First-principles data

TiPtAl [P63/mmc] was studied in MS-B86bl, where its V/N equals 15.3 Å³ per atom.